Computed values

optB88-vdW on rev-vdW-DF2 geometries predicts that an ordered monolayer of the sulfonic acid C4H10O3S (R-SO3H → RSO3* + H*, R = butyl, H* on a surface anion) on uncoated Cu2O(111) substrate (1-molecule cell, 3.23 molecules/nm²) (remark: this kind of calculation missed its lab check; such changes were mostly too negative; a non-stoichiometric surface may be more stable; includes a rearrangement of the surface) has a change in work function after coating, taken as the vacuum-level step with band bending neglected of -0.85 eV.
scalar-relativistic ωB97M-V predicts that a two-atom system of uncharged Co and Os in free space (lowest-energy electronic solution found, head-on encounter, energy as E_CM) (remark: not checked against measurements; lacks spin-orbit coupling, which matters here) has a minimum interatomic separation R_min in a collision at 1 eV of 1.783 Å, a minimum interatomic separation R_min in a collision at 3 eV of 1.679 Å, a minimum interatomic separation R_min in a collision at 10 eV of 1.486 Å, a minimum interatomic separation R_min in a collision at 30 eV of 1.283 Å and a minimum interatomic separation R_min in a collision at 100 eV of 1.059 Å.
PBEsol on HSE06 geometries predicts that a nearest-neighbor B(Si)–B(Si) pair in α-quartz silicon dioxide in No. 154 (q = -1, S = 1/2, approximately C1 symmetry) has a total spin population on the B atoms of -0.02 electrons, a total spin population on the O atoms of 1.01 electrons and a total spin population on the Si atoms of 0.01 electrons.
r2SCAN+rVV10 gives one He atom on unsupported pristine single-layer graphene (at the saddle point for passage through the sheet) a harmonic frequency of the adsorbate's highest mode (frozen substrate) of 1947 cm^-1, a 2nd highest guest harmonic frequency in the rigid-sheet approximation of 1943 cm^-1 and a wavenumber of the imaginary mode along the path with the sheet atoms held in place of 1160 cm^-1.
r2SCAN ΔSCF on r2SCAN+rVV10 geometries gives a surface Si atom (bonded to 3 Co and 2 Si, and to F of the adsorbate; 0.1 Å below the adsorbate-free surface's top heavy atom) beside reacted MoF6 (split into F4Mo (on Co and Si) and 2 × F (on Si)) on pristine CoSi2(111) terminated by a complete Si–Co–Si triple layer (0.91 nm⁻² coverage) (remark: its lab check passed, but had no case like this; other products may be lower) a BE(Si 2p3/2) relative to the Fermi edge with single-line experimental calibration of 100.06 eV, a XPS chemical shift of Si 2p3/2 from the substrate component of 0.67 eV, a Si 2p3/2 BE shift from the substrate line (initial-state part only) of 0.46 eV and a Si 2p3/2 final-state shift vs. the substrate line of 0.21 eV.
HSE06 gives N on Sb's site in AlSb in F-43m a minimum N–Al interatomic distance in charge state 0 of 2.06 Å, a N dopant offset from the lattice site at q = 0 of 0.01 Å, a minimum N–Al interatomic distance in charge state -1 of 2.03 Å and a N dopant offset from the lattice site at q = -1 of 0.02 Å.
LDA gives an α-In2Se3 bilayer whose upper layer (4-fold side up) shifts laterally from BaCcB to CbAaC over an AbBcA lower layer (4-fold side down) (-4% equibiaxial strain, bottom-up stacking notation, uppercase anions) (remark: not checked against measurements; a layer's own planes slip at some shifts, so it may keep its form only by symmetry; a change to the β form may be easier than sliding) a sliding energy barrier of 18.63 meV per unit cell and an energy barrier per unit area for interlayer sliding of 1.473 meV/Å².
ωB97M-V/SMD//B3LYP-D4 with no outer waters gives MoO3(C2H4NO2)(OH)²⁻ (aq) (distorted trigonal bipyramidal, singlet, ligand bound by 1 amine N; ligand, in any protonation state: glycinate) a highest occupied orbital eigenvalue ε_H of -9.492 eV, an energy of the lowest unoccupied molecular orbital (which may be diffuse) of 0.991 eV, a solvation energy ΔE_solv in implicit solvent of -812.1 kJ/mol and a dipole moment relative to the centre of mass of 7.29 D.
HSE06-D3(BJ)//r2SCAN+rVV10 gives the reaction MoOF4 → MoOF4* (in which the surface's Si-H bond parts) on H-passivated Si(100)-2×1 with each dimer atom bonded to one H (simulation cell cross-section 1.18 nm²) (remark: r2SCAN+rVV10 missed its lab check on barriers; a higher saddle may lie on the way; a spin crossing wasn't calculated; its electronic state is in doubt; the path was followed in a higher electronic state) an energy of the transition state with respect to the separated reactants of 0.73 eV.
rev-vdW-DF2//r2SCAN+rVV10 gives the etch step CH3F(g) → CH3 (on 1 O) + F (on 1 Ti) (CH3F breaking its C-F bond) on bare anatase TiO2(001) (1.28 nm^2 surface supercell) (remark: not checked against measurements) a reactant adsorption energy before reaction (negative means binding) of -0.55 eV and a reaction energy from the separated reactants to the product of -2.34 eV.
rev-vdW-DF2 gives breakdown of CCCCC already adsorbed on Si-terminated Mo3Si(110) into CCCC* and adsorbed C (remark: this method missed its lab check; the barrier may be far too high, as the path may not begin at the reactant's lowest pose) an intrinsic activation energy of the surface step, from the adsorbed reactant of 1.39 eV.
transition-state theory on r2SCAN+rVV10 predicts that H2O adsorbed on a full inhibitor layer of pyrrole (bound by pyrrole → C4H4N* + ½ H2; 4.0 per nm²) on clean Cu(111) surface (surface cell area 1.48 nm², p = 10 Pa) (remark: this method missed its lab check on layers' densities and losses; includes a rearrangement of the surface) has a log10 θ_eq of the intact molecule at 250 °C, neglecting reactions of -7.8.